## (0001)-oriented hexagonal SnAl2 surface [P6222], d_slab = 13.0 Å
PBEsol results
avg. NN distance rNN: 2.873 Å
height difference between the highest and lowest nuclei in the film: 10.70 Å
shortest interatomic distance d_min: 2.819 Å

## Pt2GeSi, (100) film, about 7 Å thick (on the ordered crystal's own axes), with Zr for the outermost Ge
LDA results
avg. NN distance rNN: 2.435 Å
thickness d from the bottommost to the topmost atom: 5.786 Å
distance from a substituted site to the nearest host atom in the film: 2.625 Å

## (11-20)-oriented rhombohedral GeSi3C3Sn surface [R3m], d_slab = 6.7 Å
PBEsol results
avg. NN distance rNN: 1.937 Å
height difference between the highest and lowest nuclei in the film: 6.997 Å
shortest interatomic distance d_min: 1.780 Å

## rhombohedral Bi2SeTe2 [R3m], ultrathin sheet, thickness 1 layer
PBE+D3(BJ) results
avg. NN distance rNN: 3.014 Å
thickness d from the bottommost to the topmost atom: 7.444 Å
lattice parameter a: 4.269 Å

## 1T-TiSe2, ultrathin sheet, 3-layer
PBE+D3(BJ) results
avg. NN distance rNN: 2.543 Å
thickness d from the bottommost to the topmost atom: 14.98 Å
mean interlayer distance: 5.923 Å

## LaCuOSe [P4/nmm], (100) surface, 8.1 Å film
PBE results
avg. NN distance rNN: 2.348 Å
height difference between the highest and lowest nuclei in the film: 6.276 Å
shortest interatomic distance d_min: 2.262 Å

## MoSeTe [P3m1], sheet, 1 layer
rev-vdW-DF2 results
avg. NN distance rNN: 2.608 Å
thickness d from the bottommost to the topmost atom: 3.493 Å
lattice parameter a: 3.415 Å

## NbW2CrP2 [P4mm], (110) surface, 6.8 Å film
PBE results
remark: doubtful
avg. NN distance rNN: 2.425 Å
height difference between the highest and lowest nuclei in the film: 5.553 Å
shortest interatomic distance d_min: 2.323 Å

## (110)-oriented orthorhombic TiVSi4 surface [F222], d_slab = 4.1 Å
PBE results
avg. NN distance rNN: 2.498 Å
height difference between the highest and lowest nuclei in the film: 2.370 Å
shortest interatomic distance d_min: 2.453 Å

## (11-20)-oriented ferroelectric LiNbO3 surface [R3c], d_slab = 10.3 Å
PBEsol results
avg. NN distance rNN: 1.878 Å
height difference between the highest and lowest nuclei in the film: 9.625 Å
shortest interatomic distance d_min: 1.767 Å

## (10-10)-oriented trigonal NbTiN2 surface [P-3m1], d_slab = 7.6 Å
PBEsol results
avg. NN distance rNN: 2.083 Å
height difference between the highest and lowest nuclei in the film: 6.234 Å
shortest interatomic distance d_min: 1.987 Å

## monoclinic BiSbSeTe2 [P2/m], ultrathin sheet, 2-layer
r2SCAN+D3(BJ) results
avg. NN distance rNN: 2.997 Å
thickness d from the bottommost to the topmost atom: 17.41 Å
mean interlayer distance: 10.23 Å

## monoclinic SnPtS2Se2 [Pm], ultrathin sheet, 3-layer
PBE+D3(BJ) results
avg. NN distance rNN: 2.479 Å
thickness d from the bottommost to the topmost atom: 13.71 Å
mean interlayer distance: 5.393 Å

## 1T-Sc2CCl2, ultrathin sheet, thickness 1 layer
r2SCAN+rVV10 results
avg. NN distance rNN: 2.431 Å
thickness d from the bottommost to the topmost atom: 5.781 Å
lattice parameter a: 3.428 Å

## rhombohedral CdGeSe3 [R3m], ultrathin sheet, 2-layer
rVV10 results
avg. NN distance rNN: 2.716 Å
thickness d from the bottommost to the topmost atom: 15.37 Å
mean interlayer distance: 8.829 Å

## (100)-oriented orthorhombic FeCoB2 surface [Pmn21], d_slab = 4.5 Å
PBE results
avg. NN distance rNN: 1.944 Å
height difference between the highest and lowest nuclei in the film: 2.931 Å
shortest interatomic distance d_min: 1.798 Å

## (010)-oriented monoclinic ordered Hf0.5Ti0.5S2 surface [Pc], d_slab = 6.0 Å
PBE results
avg. NN distance rNN: 2.404 Å
height difference between the highest and lowest nuclei in the film: 5.159 Å
shortest interatomic distance d_min: 2.316 Å

## (100)-oriented tetragonal ordered ZnSe0.2Te0.8 surface [I-4], d_slab = 18.9 Å
PBEsol results
avg. NN distance rNN: 2.514 Å
height difference between the highest and lowest nuclei in the film: 18.60 Å
shortest interatomic distance d_min: 2.320 Å

## (100)-oriented tetragonal Zr2N surface [P42/mnm], d_slab = 10.7 Å
PBEsol results
avg. NN distance rNN: 2.223 Å
height difference between the highest and lowest nuclei in the film: 9.672 Å
shortest interatomic distance d_min: 2.126 Å

## (110)-oriented CsCl-type NiAl surface, d_slab = 4.1 Å
PBE results
avg. NN distance rNN: 2.484 Å
height difference between the highest and lowest nuclei in the film: 2.149 Å
shortest interatomic distance d_min: 2.484 Å

## (10-10)-oriented hexagonal Sc2In surface [P63/mmc], d_slab = 8.6 Å
PBEsol results
avg. NN distance rNN: 2.921 Å
height difference between the highest and lowest nuclei in the film: 7.233 Å
shortest interatomic distance d_min: 2.824 Å

## (100)-oriented orthorhombic ordered Ga0.2Al0.8As surface [Imm2], d_slab = 6.1 Å
PBE results
avg. NN distance rNN: 2.470 Å
height difference between the highest and lowest nuclei in the film: 4.561 Å
shortest interatomic distance d_min: 2.452 Å

## (11-20)-oriented rhombohedral ordered In0.4Ga0.4Al0.2P surface [R3m], d_slab = 7.9 Å
PBEsol results
avg. NN distance rNN: 2.373 Å
height difference between the highest and lowest nuclei in the film: 6.782 Å
shortest interatomic distance d_min: 2.312 Å

## monoclinic ordered W0.5Mo0.5S2 [Cm], ultrathin sheet, thickness 1 layer
r2SCAN+D3(BJ) results
avg. NN distance rNN: 2.402 Å
thickness d from the bottommost to the topmost atom: 3.118 Å
lattice parameter a: 3.173 Å
b lattice parameter: 5.496 Å

## Ba2Ca5 [C2/m], (100) surface, 13.1 Å film
PBEsol results
avg. NN distance rNN: 3.816 Å
height difference between the highest and lowest nuclei in the film: 11.49 Å
shortest interatomic distance d_min: 3.694 Å

## (11-20)-oriented rhombohedral SnCdTe2 surface [R-3m], d_slab = 4.3 Å
LDA results
avg. NN distance rNN: 2.788 Å
height difference between the highest and lowest nuclei in the film: 2.441 Å
shortest interatomic distance d_min: 2.759 Å

## (11-20)-oriented hexagonal ordered Ta0.5Nb0.5C surface [P-6m2], d_slab = 9.1 Å
PBEsol results
avg. NN distance rNN: 2.151 Å
height difference between the highest and lowest nuclei in the film: 7.460 Å
shortest interatomic distance d_min: 2.023 Å

## LiNbS3 [R3c], (11-20) surface, 12.6 Å film
PBE results
avg. NN distance rNN: 2.338 Å
height difference between the highest and lowest nuclei in the film: 11.86 Å
shortest interatomic distance d_min: 2.201 Å

## Bi4Te2Se [R-3m], (11-20) surface, 6.6 Å film
PBEsol results
avg. NN distance rNN: 2.950 Å
height difference between the highest and lowest nuclei in the film: 4.558 Å
shortest interatomic distance d_min: 2.855 Å

## (001)-oriented rock-salt InN surface, d_slab = 16.3 Å
PBEsol results
avg. NN distance rNN: 2.314 Å
height difference between the highest and lowest nuclei in the film: 13.93 Å
shortest interatomic distance d_min: 2.302 Å

## NbO2 [C2/m], (100) surface, 6.2 Å film
PBE results
avg. NN distance rNN: 1.919 Å
height difference between the highest and lowest nuclei in the film: 5.885 Å
shortest interatomic distance d_min: 1.800 Å

## rhombohedral Bi2Te3 [R-3m], ultrathin sheet, 3-layer
PBE+D3(BJ) results
avg. NN distance rNN: 3.095 Å
thickness d from the bottommost to the topmost atom: 27.82 Å
mean interlayer distance: 10.14 Å